Computed values

- smithsonite (ZnCO3) (space group R-3c): HSE06@PBE computed lowest direct bandgap 6.853 eV
- Zr2VC3 (space group P-3m1, trigonal), on the lattice of Ta2VC3: PBEsol bulk resistivity at room temperature 32.8 μΩ cm